Computed values

Calculations on the 90° Shockley partial in cubic AlP (aluminum phosphide) [F4̄3m, no. 216] (Burgers vector 1/6⟨112⟩, line along ⟨110⟩, glide plane (111), core structure: glide set, with the single-period reconstruction, dipole array with cores 19 Å apart) with r2SCAN meta-GGA (remark: not checked against measurements; the cell has little or no gap, so it may not be converged) yield a shortest Al-P bond (at the Al core) of 2.32 Å, a longest Al-P bond (at the Al core) of 2.48 Å and a Al-Al bond length (at the Al core) of 2.62 Å.
Calculations on a C atom (bonded to 3 H and C; 1.6 Å above the adsorbate-free surface's top heavy atom) of intact adsorbed C2H6 on (0001) face of ruthenium with 25% of its hcp hollows filled by oxygen in a 2×2 superstructure (adsorbate coverage of 0.99 per nm²) with r2SCAN ΔSCF on r2SCAN+rVV10 geometries (remark: not checked against measurements) yield a core-level C 1s binding-energy shift (relative to C bonded to 3 H and C in gaseous C2H6, after adding the adsorbate-free surface's work function) of -1.41 eV, an initial-state part of the C 1s shift (relative to C bonded to 3 H and C in gaseous C2H6, after adding the adsorbate-free surface's work function) of 1.41 eV and a final-state (screening) part of the C 1s shift (relative to C bonded to 3 H and C in gaseous C2H6, after adding the adsorbate-free surface's work function) of -2.82 eV.
Calculations on an isolated pair of neutral He and Mg atoms (lowest electronic state found, relative to the separate atoms) with scalar-relativistic r2SCAN (remark: not checked against measurements) yield an interaction energy (0.6 Å apart) of 63.59 eV, an interaction energy (0.7 Å apart) of 40.65 eV, an interaction energy (0.8 Å apart) of 25.96 eV, an interaction energy (0.9 Å apart) of 16.72 eV, an interaction energy (1 Å apart) of 10.95 eV and an interaction energy (1.1 Å apart) of 7.333 eV.
With r2SCAN meta-GGA, we obtain for an O atom (bonded to 4 In; 3.29 Å from the defect) at an O vacancy holding two H (charge 0; as two H on metals; the missing O was bonded to 4 In; nearest metals In at 2.0 Å, In at 2.1 Å, In at 2.9 Å, In at 3.2 Å and In at 3.6 Å) in amorphous In2O3 (remark: not checked against measurements; a learned potential made the glass; the structure isn't a minimum in HSE06; with the core hole its sign may differ) an initial-state O 1s binding-energy shift (relative to its element's mean in the defect-free film) of 0.20 eV and an initial-state O 1s binding-energy shift (relative to the same atom without the defect) of 0.01 eV.